GGA-PBEsol predicts that Sc2O3 (R-3c) (+1% uniaxial strain along [0001]) has a minimum optical phonon frequency ω_min at the Γ point (imaginary modes negative) of 201.7 cm^-1, a ⟨ε_∞⟩ of 4.821, a directionally averaged long-wavelength refractive index of 2.196 and a linear birefringence (e-ray index minus o-ray index) of -0.075. In the lab, unstrained Sc2O3 (Ia-3) shows an electronic permittivity of 4 (from n squared) and a refractive index of 1.91.
MEAM (force field) gives TiNiAl₂ (I4/mmm, tetragonal) (+3% [001] uniaxial strain) (remark: doubtful: it relaxed to a cell whose proportions differ from the given one's by over 8%) a minimum optical phonon frequency ω_min at the Γ point (imaginary modes negative) of 124.5 cm^-1.
GGA-PBEsol predicts that Cs₄Au₆S₅ (P31m, trigonal) (+1% [0001] uniaxial strain) has a minimum optical phonon frequency ω_min at the Γ point (imaginary modes negative) of 21.13 cm^-1, a ⟨ε_∞⟩ of 4.584, a directionally averaged long-wavelength refractive index of 2.141 and a linear birefringence (e-ray index minus o-ray index) of -0.282.
PET-MAD-S 1.6 (machine-learned potential) predicts that InGa₅As₂Sb₄ (P3m1, trigonal) has a minimum optical phonon frequency ω_min at the Γ point (imaginary modes negative) of 30.43 cm^-1.
GGA-PBEsol predicts that tungsten phosphide (P-6m2, hexagonal) has a minimum optical phonon frequency ω_min at the Γ point (imaginary modes negative) of 404.0 cm^-1.
PET-OMat-S (machine-learned potential) predicts that ScAlN2 (P4/mmm) (-2% uniaxial strain along [100]) has a minimum optical phonon frequency ω_min at the Γ point (imaginary modes negative) of 70.22 cm^-1.
PBE+D3(BJ) predicts that CdI2-type hafnium disulphide has a minimum optical phonon frequency ω_min at the Γ point (imaginary modes negative) of 152.0 cm^-1, a ⟨ε_∞⟩ of 9.034 and a directionally averaged long-wavelength refractive index of 3.006. As measured, it has an electronic permittivity of 6.2 (in the basal plane, infrared reflectivity) and a refractive index of 2.49.
SevenNet-l3i5 (machine-learned potential) gives BaCuSnS₄ (I4mm, tetragonal) a minimum optical phonon frequency ω_min at the Γ point (imaginary modes negative) of -57.45 cm^-1.
SevenNet-l3i5 (machine-learned potential) predicts that BaSnHf₂O₆ (P4/mmm, tetragonal) has a minimum optical phonon frequency ω_min at the Γ point (imaginary modes negative) of -126.3 cm^-1.
LDA predicts that magnesium silicon nitride (R3m, rhombohedral) ((0001)-plane biaxial strain: +3%) has a minimum optical phonon frequency ω_min at the Γ point (imaginary modes negative) of 205.8 cm^-1.
SevenNet-0 (machine-learned potential) predicts that Tl3PBr6 (Fm-3m) has a minimum optical phonon frequency ω_min at the Γ point (imaginary modes negative) of -46.59 cm^-1.
GGA-PBEsol gives HZO (P-4m2, tetragonal) (+1.6% (110) biaxial strain, out-of-plane dimension fixed) a minimum optical phonon frequency ω_min at the Γ point (imaginary modes negative) of 51.24 cm^-1 and a ⟨ε_∞⟩ of 5.332.
Tersoff (force field) gives SiGe (P-3m1, trigonal) (+2.4% (0001) biaxial strain, out-of-plane dimension fixed) a minimum optical phonon frequency ω_min at the Γ point (imaginary modes negative) of 83.45 cm^-1.
GGA-PBE gives Mg₂CdPAs (P3m1, trigonal) ((0001)-plane biaxial strain: -1.2%) a minimum optical phonon frequency ω_min at the Γ point (imaginary modes negative) of 109.5 cm^-1.
rigid-ion Morse (force field) gives Mg₂Sn₂GeO₈ (C2/m, monoclinic) a minimum optical phonon frequency ω_min at the Γ point (imaginary modes negative) of 81.29 cm^-1.
PET-MAD-S 1.6 (machine-learned potential) gives NbTaB₂ (P4/mmm, tetragonal) a minimum optical phonon frequency ω_min at the Γ point (imaginary modes negative) of 169.3 cm^-1.
PBEsol+D3 predicts that MgZnO₂ (R-3m, rhombohedral) (+1% [11-20] uniaxial strain) has a minimum optical phonon frequency ω_min at the Γ point (imaginary modes negative) of 120.3 cm^-1.
PET-OMat-S (machine-learned potential) gives CsZr₂P₂ (I4/mmm, tetragonal) a minimum optical phonon frequency ω_min at the Γ point (imaginary modes negative) of 35.54 cm^-1.
PET-OMAD-S (machine-learned potential) gives Li6ZnS4 (P63mc) a minimum optical phonon frequency ω_min at the Γ point (imaginary modes negative) of 80.02 cm^-1.
GGA-PBE gives BaAl₄Si₃ (P4/mmm, tetragonal) a minimum optical phonon frequency ω_min at the Γ point (imaginary modes negative) of 62.97 cm^-1.
GGA-PBE gives rutile stannic oxide (P4₂/mnm, tetragonal) ((001)-plane biaxial strain: -2%) a minimum optical phonon frequency ω_min at the Γ point (imaginary modes negative) of 92.60 cm^-1.
MACE-MPA-0+D3(BJ) (machine-learned potential) predicts that hafnium germanate (P2₁2₁2, orthorhombic) has a minimum optical phonon frequency ω_min at the Γ point (imaginary modes negative) of 99.03 cm^-1.
SevenNet-l3i5 (machine-learned potential) predicts that MnFePt6 (P4/mmm) has a minimum optical phonon frequency ω_min at the Γ point (imaginary modes negative) of 39.39 cm^-1.
PET-OMat-S (machine-learned potential) predicts that HfMoVC₂ (R3m, rhombohedral) has a minimum optical phonon frequency ω_min at the Γ point (imaginary modes negative) of 105.6 cm^-1.
PET-MAD-S 1.6 (machine-learned potential) gives Cd₄HgTe₅ (P3m1, trigonal) a minimum optical phonon frequency ω_min at the Γ point (imaginary modes negative) of 11.00 cm^-1.
GGA-PBEsol gives Mg2SSe (P-4m2) (+1% biaxial strain in the (001) plane) a minimum optical phonon frequency ω_min at the Γ point (imaginary modes negative) of 99.73 cm^-1, a ⟨ε_∞⟩ of 4.467, a directionally averaged long-wavelength refractive index of 2.114 and a linear birefringence (e-ray index minus o-ray index) of -0.002.
GGA-PBEsol gives YScInN₃ (P3m1, trigonal) (-1% [0001] uniaxial strain) a minimum optical phonon frequency ω_min at the Γ point (imaginary modes negative) of 108.2 cm^-1, a ⟨ε_∞⟩ of 9.375, a directionally averaged long-wavelength refractive index of 3.062 and a linear birefringence (e-ray index minus o-ray index) of -0.088.
GFN1-xTB (tight binding) predicts that In₄PAs₃ (Pmm2, orthorhombic) ((001)-plane biaxial strain: +1.2%) has a minimum optical phonon frequency ω_min at the Γ point (imaginary modes negative) of 17.86 cm^-1.
PET-MAD-S 1.6 (machine-learned potential) gives HfSi₅N₈ (Pm, monoclinic) a minimum optical phonon frequency ω_min at the Γ point (imaginary modes negative) of 61.91 cm^-1.
MEAM (force field) predicts that wurtzite AlN (P63mc) (-2.4% biaxial strain in the (0001) plane) has a minimum optical phonon frequency ω_min at the Γ point (imaginary modes negative) of 161.4 cm^-1.
PET-OMat-S (machine-learned potential) predicts that V₄GeSi₇ (C2, monoclinic) has a minimum optical phonon frequency ω_min at the Γ point (imaginary modes negative) of 132.6 cm^-1.
GFN1-xTB (tight binding) gives Co₂NiSi₆ (P-3m1, trigonal) ((0001)-plane biaxial strain: -3.6%) a minimum optical phonon frequency ω_min at the Γ point (imaginary modes negative) of 72.32 cm^-1.